Fe2NiPdB4 (Pm) by PBEsol => mean Pd-site bond distance (CN = 7) 2.233 angstrom